{"formula": "Nb₂S (niobium sulfide)", "sg": "P4/nmm, tetragonal", "case": "uniaxially strained by +1% along [110]", "xc": "r2SCAN+D3(BJ)", "lattice constant a [Å]": 3.345, "lattice constant c [Å]": 9.108, "density [g/cm³]": 7.101, "mean distance to the nearest neighbour [Å]": 2.556, "shortest distance from Nb to its first shell of neighbours [Å]": 2.516, "longest distance from Nb to its first shell of neighbours [Å]": 3.345}
{"formula": "intermetallic CoSn₂", "sg": "I4/mcm, tetragonal", "measured": "a = 6.35, c = 5.44 Å (C16)", "xc": "DFT-r2SCAN", "lattice constant a [Å]": 6.311, "lattice constant c [Å]": 5.427, "density [g/cm³]": 9.107, "mean distance to the nearest neighbour [Å]": 2.714}
{"formula": "intermetallic Au₂AgZn", "sg": "P4/mmm, tetragonal", "case": "12 GPa", "xc": "DFT-r2SCAN", "lattice constant a [Å]": 2.936, "lattice constant c [Å]": 7.104, "density [g/cm³]": 15.38, "mean distance to the nearest neighbour [Å]": 2.685, "shortest distance from Ag to its first shell of neighbours [Å]": 2.834, "longest distance from Ag to its first shell of neighbours [Å]": 2.936}
{"formula": "Mg2SSe", "sg": "R-3m", "case": "-2% biaxial strain in the (0001) plane", "xc": "DFT-r2SCAN", "lattice constant a [Å]": 3.693, "lattice constant c [Å]": 18.66, "density [g/cm³]": 3.610, "mean distance to the nearest neighbour [Å]": 2.621, "shortest distance from S to its first shell of neighbours [Å]": 2.604, "longest distance from S to its first shell of neighbours [Å]": 2.604}